{"formula": "pristine Cu(111)", "case": "Si atom (in C2H6ClSi; bonded to 2 C and Cl, and to 3 Cu of the surface) of reacted SiMe2Cl2 (split into C2H6ClSi (on Cu) and Cl (on Cu)), coverage 1.14 per nm²", "xc": "RPBE ΔSCF on r²SCAN+rVV10 geometries", "remark": "not checked against measurements; other products may be lower", "core-level Si 2p3/2 binding-energy shift (relative to Si bonded to 2 C and 2 Cl in gaseous SiMe2Cl2, after adding the adsorbate-free surface's work function) [eV]": -2.92}
{"formula": "surface reaction NH₃(ads) + Cl(ads) → NH₂(ads) + HCl(ads) on Ni-terminated δ-Ni₂Si(100) in the b < a < c setting", "xc": "r²SCAN+rVV10//rev-vdW-DF2", "remark": "the same calculation in rev-vdW-DF2 missed its lab check", "activation barrier from the separately adsorbed reactants [eV]": 1.43}
{"formula": "SrTiO₃ crystallized in a perovskite lattice", "case": "(001) film clamped to the lattice of CaRuO3, space group I4cm, pseudocubic axes a ≤ b", "xc": "LDA", "remark": "the same calculation in PBEsol on the r2SCAN+rVV10 structure missed its lab check", "optical permittivity along a": 6.30, "optical permittivity along b": 6.30, "optical permittivity along c": 5.96}
{"formula": "amorphous Si₂N₂O (1.7 NH₂/nm², 3.4 OH/nm², 3.4 NH/nm²)", "case": "reaction O-H* + SiHCl3 → O-SiHCl2* + HCl, 1.18 nm² cell, gas at 10 Pa", "xc": "transition-state theory on HSE06-D3(BJ)//r²SCAN+rVV10", "remark": "r2SCAN+rVV10 missed its lab check on sticking probabilities; its edge-sharing tetrahedra may be unusually reactive; one patch of a glass that a learned potential made; the slab has a lower form", "log10 of the reaction probability per collision (250 °C)": -2.5}
{"formula": "gas-phase dissociative ionization e⁻ + SiI(OMe) → Si(OMe) + I⁺ + 2 e⁻", "xc": "r²SCAN-D4//ωB97X-D3(BJ)", "remark": "not checked against measurements", "thermochemical threshold energy at 0 K [eV]": 13.55}
{"formula": "amorphous SiO2 with 4.1 OH per nm²", "case": "O atom (in ClH2OSi; bonded to H and Si; donating an H bond to O) of the adsorbed product of the step O-SiHCl2* + H2O → O-SiHCl(OH)* + HCl (earlier: SiHCl3 binds at O-H and loses Cl as HCl), coverage 0.69 per nm²", "xc": "PBEsol ΔSCF on r²SCAN+rVV10 geometries", "remark": "its lab check passed, but had no case like this; one small patch, and a learned potential made the glass; the surface is metastable, as it has a lower form; the product may have lower forms", "core-level O 1s binding energy (from the vacuum level of the adsorbate-free surface, calibrated to one measured line) [eV]": 538.21, "core-level O 1s binding-energy shift (relative to the substrate's own line) [eV]": 0.05}
{"formula": "Si(110) (rest of the surface covered with H)", "case": "reaction SiH2CH3* + H* → SiH2* + CH4(g) (elimination from an adsorbed fragment; the group's CH3 leaves with the other site's H) at two bonded surface atoms (Ge-SiH2CH3 and Ge-H), 1.25 nm² cell", "xc": "RPBE//r²SCAN+rVV10", "remark": "not checked against measurements", "reaction energy (to the separated products, at the best site found) [eV]": 0.94}
{"formula": "pristine W(110)", "case": "Mo atom (in Cl2Mo; bonded to 2 Cl, and to 4 W of the surface) of reacted MoCl5 (split into Cl2Mo (on W) and 3 × Cl (on W)), coverage 0.88 per nm²", "xc": "r²SCAN on r²SCAN+rVV10 geometries", "remark": "other products may be lower", "Bader charge of Mo (ground state) [e]": 0.48, "Bader charge of Mo (with the core hole, counting its charge) [e]": 0.12, "adsorbate's gain of Bader electrons with the core hole (which overstates the charge transfer)": 1.28}
{"formula": "electron-attachment-induced cleavage of vapor-phase MnO₃Cl into neutral MnO₃ and the atomic chlorine anion", "xc": "ωB97M-V//ωB97X-D3(BJ)", "remark": "not checked against measurements; unsure, as CCSD(T) disagrees; the double hybrid and the other functionals disagree", "thermochemical threshold energy at 0 K [eV]": -1.47}
{"formula": "polar o-Hf₀.₅Zr₀.₅O₂ with 6.25% of the cations replaced by Y and 1.56% of the O sites left vacant as compensation", "case": "stress-free, one quasi-random Hf15Zr15Y2O63 cell", "xc": "r²SCAN+rVV10", "mean Born effective charge of Y [e]": 3.97, "mean Born effective charge of Hf [e]": 5.21, "mean Born effective charge of Zr [e]": 5.29, "mean Born effective charge of O [e]": -2.63}
{"formula": "atomic F adsorbed on Mo/Si-terminated tetragonal MoSi2(110)", "xc": "RPBE//rev-vdW-DF2", "remark": "the same calculation in rev-vdW-DF2 missed its lab check", "adsorption energy (negative if bound) [eV]": -4.48, "formation energy (against HF(g) and H2(g)) [eV]": -0.80}
{"formula": "amorphous Ga2O3", "case": "O atom (bonded to 3 Ga; 2.42 Å from the defect) at an O vacancy holding one H (charge -1; as H on metal; the missing O was bonded to 3 Ga; nearest metals Ga at 1.7 Å, Ga at 1.8 Å, Ga at 2.5 Å, Ga at 3.0 Å and Ga at 3.7 Å)", "xc": "HSE06 on r²SCAN geometries", "remark": "such values missed their lab check; a learned potential made the glass; metals trap two of the electrons, and in HSE06 such forms are almost never as stable as charge +1", "quadrupole coupling C_Q of ¹⁷O [MHz]": 6.32}
{"formula": "clean anatase TiO₂(101) surface", "case": "reaction Hf(NMe2)4 → Hf(NMe2)3* + NMe2* (dissociative adsorption), 1.16 nm² cell", "xc": "r²SCAN+rVV10", "zero-point correction to the adsorption energy before reaction [eV]": 0.04, "zero-point correction to the reaction energy (from the separated reactants to the product) [eV]": 0.03}
{"formula": "wurtzite GaN", "sg": "P63mc", "case": "Sb on Ga's site, net spin 0 μB at charge +2 and 1 μB at charge +1", "xc": "HISS", "remark": "from an extrapolated curve; such values missed their lab check", "relaxation energy (charge +1, from the geometry of charge +2) [eV]": 0.78, "Huang Rhys factor (charge +1, from the geometry of charge +2)": 18}
{"formula": "Ru", "sg": "#194", "case": "Li in solid solution", "xc": "optB86b-vdW on r²SCAN geometries", "remark": "the same calculation in r2SCAN missed its lab check on differences between solutes", "equilibrium activation energy of diffusion by vacancies, from its most stable site [eV]": 4.61}
{"formula": "amorphous organosilicate dielectric (SiCOH) averaging 0.67 methyl groups per silicon atom (simulated as Si₂₇C₁₈O₄₅H₅₄)", "case": "reaction Si-CH3 + H2S → Si-SH + CH4 of one molecule with one Si-CH3 bond, at one 1.85 Å bond picked as typical, with the attacked Si bonded to 3 O and 1 C, and the leaving C to 3 H and 1 Si at angles of 108°, 112° and 113° to the bond", "xc": "transition-state theory on r²SCAN+rVV10", "remark": "not checked against measurements; the glass is a bond-switching model; no tunnelling or back reaction", "log10 of the prefactor in s⁻¹ (including the zero-point term, 900 °C)": 11.7}
{"formula": "Lu-doped wurtzite Al₀.₆₇Sc₀.₃₃N with Lu on 8.33% of cation sites", "case": "stress-free, one quasi-random Al28Sc16Lu4N48 cell", "xc": "PBEsol", "remark": "not checked against measurements", "lattice constant a [Å]": 3.326, "lattice constant c [Å]": 4.973}
{"formula": "ordered Ga₀.₁₂₅Al₀.₈₇₅N", "sg": "#8", "case": "H interstitial, an ordered alloy, with the pure elements as reservoirs", "xc": "r²SCAN with HSE06 band edges", "remark": "a lower state may be missing; not checked against measurements", "formation energy with Fermi level in mid gap [eV]": 1.56, "most stable charge with Fermi level in mid gap [e]": 1}
{"formula": "Al-substituting P at the [001] symmetric tilt Σ5 (310) grain boundary in CsCl-type RuAl", "case": "substituting on the most compressed Al site, one solute atom per 0.84 nm²", "xc": "r2SCAN", "remark": "not checked against measurements", "segregation energy from a substitutional site in bulk RuAl (negative if bound) [eV]": -0.49}
{"formula": "ZnGaInO₄", "sg": "#10", "case": "N substitutional on O, Ga and Zn ordered in rows, charge -1, on the O site with 2 Ga at 1.90 Å and 2 Zn at 1.99 to 2.34 Å, atom: Zn with 1 N at 1.93 Å and 4 O at 2.00 to 2.48 Å, 1.9 Å from the defect", "xc": "HSE06 ΔSCF on r²SCAN geometries", "remark": "such values missed their lab check, which had only other elements", "core-level Zn 2p binding-energy shift (relative to the perfect crystal) [eV]": -0.81}
{"formula": "AlRh", "sg": "#221", "case": "suspended (110)-oriented film, 4 nm in thickness,, 19 atomic layers, 300 K, current along [1-10]", "xc": "PBEsol on rescaled r²SCAN geometries", "remark": "not checked against measurements", "ballistic conductance per width (Fermi level shifted by -0.2 eV) [G₀/nm]": 18.0, "ballistic conductance per width (Fermi level shifted by -0.1 eV) [G₀/nm]": 18.1, "ballistic conductance per width (Fermi level shifted by +0.1 eV) [G₀/nm]": 21.0, "ballistic conductance per width (Fermi level shifted by +0.2 eV) [G₀/nm]": 24.7}
{"formula": "peroxo species hosting self-trapped holes (charge state +2) in amorphous In-Ga-Zn-O (cation composition 2:1:1)", "case": "on atoms within a few Å of an O site at the top of the valence band, originally bonded to Zn at 1.92 Å, In at 2.06 Å, In at 2.13 Å, Fermi level at the conduction band minimum, against the perfect film", "xc": "DD-PBE0", "remark": "a learned potential made the glass; not checked against measurements, and a related check on crystals missed; one site in one model", "formation energy (charge +2) [eV]": 3.62}
{"formula": "non-crystalline In–Ga–Zn oxide with [In]:[Ga]:[Zn] = 1:3:6", "case": "In atom (bonded to 5 O at 2.11 to 2.24 Å), defect-free, quenched sample 3", "xc": "HSE06 on r²SCAN geometries", "remark": "such values missed their lab check, which had only other elements; a learned potential made the glass; the sign means little, as η is near 1", "quadrupole coupling C_Q of ¹¹⁵In [MHz]": -175}
{"formula": "one Mn atom on free-standing graphene with a divacancy whose 4 rim atoms are replaced by O", "case": "where it lands", "xc": "r²SCAN+rVV10", "Bader charge of Mn [e]": 1.29, "Hirshfeld moment of Mn [μB]": 4.42, "net spin moment [μB]": 5, "shortest Mn-O distance [Å]": 1.97, "shortest Mn-C distance [Å]": 2.03}